{"compound": "amorphous InGaZnO4 of low density (5.24 g/cm³)", "system": "H atom (neighbours In at 1.83 Å (which has 5 O), Zn at 2.01 Å (4 O); nearest O at 2.55 and 2.61 Å) at interstitial H (charge -1; as H on metal; nearest metals In at 1.8 Å, Zn at 2.0 Å, Zn at 2.4 Å, Zn at 2.5 Å and In at 3.2 Å)", "method": "r2SCAN", "remark": "such values missed their lab check, which had only other elements; a learned potential made the glass; usually not the lowest form at this charge", "²H QCC (C_Q) [MHz]": 0.037, "quadrupolar asymmetry parameter η_Q": 0.50}
{"compound": "amorphous In-Ga-Zn oxide (In:Ga:Zn = 3:1:2)", "system": "H atom (neighbours In at 1.74 Å (which has 5 O); nearest O at 2.88 and 2.96 Å) at interstitial H (charge -1; as H on metal; nearest metals In at 1.7 Å, In at 3.1 Å, In at 3.3 Å, Ga at 3.6 Å and Zn at 3.7 Å)", "method": "r2SCAN", "remark": "such values missed their lab check, which had only other elements; a learned potential made the glass; usually not the lowest form at this charge", "²H QCC (C_Q) [MHz]": 0.056, "quadrupolar asymmetry parameter η_Q": 0.04}
{"compound": "amorphous In-Ga-Zn oxide (In:Ga:Zn = 2:2:1)", "system": "H atom (of a hydroxyl; nearest O at 0.969 and 2.14 Å; its O has In at 2.12 Å (which has 6 O), In at 2.25 Å (4 O), In at 2.43 Å (6 O)) at interstitial H (charge -1; as a hydroxyl; nearest metals Ga at 2.7 Å, In at 2.7 Å, In at 2.8 Å, In at 2.9 Å and In at 3.1 Å)", "method": "HSE06 on r2SCAN geometries", "remark": "such values missed their lab check, which had only other elements; a learned potential made the glass; metals trap two of the electrons, and in HSE06 such forms are almost never as stable as charge +1", "²H QCC (C_Q) [MHz]": 0.281, "quadrupolar asymmetry parameter η_Q": 0.03}
{"compound": "amorphous gallium zinc oxide with an atomic Ga:Zn ratio of 5:1", "system": "H atom (of a hydroxyl; nearest O at 0.996 and 1.74 Å; its O has Ga at 1.90 Å (which has 4 O), Ga at 1.93 Å (5 O)) at an O vacancy holding two H (charge +2; as one H on metal and a hydroxyl; the missing O was bonded to 2 Ga and 2 Zn; nearest metals Ga at 1.8 Å, Zn at 2.2 Å, Ga at 2.3 Å, Zn at 2.5 Å and Ga at 3.2 Å)", "method": "r2SCAN", "remark": "such values missed their lab check, which had only other elements; a learned potential made the glass", "²H QCC (C_Q) [MHz]": 0.203, "quadrupolar asymmetry parameter η_Q": 0.07}
{"compound": "amorphous phase of In-Ga-Zn-O with 2:1:1 cation stoichiometry", "system": "H atom (neighbours Ga at 1.58 Å (which has 4 O); nearest O at 2.56 and 2.61 Å; H at 2.16 Å) at an O vacancy holding two H (charge 0; as two H on metals; the missing O was bonded to 2 Ga and 1 Zn; nearest metals Ga at 1.9 Å, Zn at 1.9 Å, Ga at 2.2 Å, Ga at 2.8 Å and In at 3.6 Å)", "method": "r2SCAN", "remark": "such values missed their lab check, which had only other elements; a learned potential made the glass; includes a lasting rearrangement of the glass", "²H QCC (C_Q) [MHz]": 0.071, "quadrupolar asymmetry parameter η_Q": 0.10}
{"compound": "amorphous In-Zn oxide (In:Zn = 1:3)", "system": "H atom (neighbours Zn at 1.69 Å (which has 3 O), In at 1.87 Å (5 O); nearest O at 2.41 and 2.51 Å) at interstitial H (charge -1; as H on metal; nearest metals Zn at 1.7 Å, In at 1.9 Å, Zn at 2.6 Å, Zn at 2.8 Å and Zn at 3.2 Å)", "method": "LAK on r2SCAN geometries", "remark": "such values missed their lab check, which had only other elements; a learned potential made the glass; usually not the lowest form at this charge", "²H QCC (C_Q) [MHz]": 0.062, "quadrupolar asymmetry parameter η_Q": 0.40}
{"compound": "amorphous phase of In-Ga-Zn-O with 1:3:6 cation stoichiometry", "system": "H atom (of a hydroxyl; nearest O at 0.965 and 2.64 Å; its O has Ga at 1.89 Å (which has 4 O), Zn at 2.06 Å (4 O)) at interstitial H (charge +1; as a hydroxyl; nearest metals Ga at 2.4 Å, Zn at 2.6 Å, Zn at 2.7 Å, Zn at 2.8 Å and Ga at 3.2 Å)", "method": "LAK on r2SCAN geometries", "remark": "such values missed their lab check, which had only other elements; a learned potential made the glass", "²H QCC (C_Q) [MHz]": 0.306, "quadrupolar asymmetry parameter η_Q": 0.07}
{"compound": "amorphous phase of In-Ga-Zn-O with 5:1:6 cation stoichiometry", "system": "H atom (neighbours In at 1.85 Å (which has 5 O), In at 2.13 Å (5 O); nearest O at 2.71 and 2.74 Å) at an O vacancy holding one H (charge +1; as H on metal; the missing O was bonded to 3 In; nearest metals In at 2.1 Å, In at 2.3 Å, In at 2.6 Å, In at 2.9 Å and In at 3.3 Å)", "method": "LAK on r2SCAN geometries", "remark": "such values missed their lab check, which had only other elements; a learned potential made the glass", "²H QCC (C_Q) [MHz]": 0.055, "quadrupolar asymmetry parameter η_Q": 0.10}